Computed values

Within r²SCAN, Re at the Mo(110)/α-Al₂O₃(0001) coincidence interface with Al-terminated α-Al₂O₃ (ground-state solute site, one solute per 0.77 nm² of interface, lattice-matched at 11:4 surface cells with a 7.1° twist, Al₂O₃ strained by 2.4% and -3.9%) (remark: an idealized interface, with no sites tried inside the Al2O3) is found to have a distance from the Re solute to the nearest Mo atom of 2.67 Å, a distance from the Re solute to the nearest Al atom of 2.86 Å, a Bader charge on the Re solute atom of -1.15 e and a volume of the Voronoi polyhedron around the Re solute of 16.9 Å³.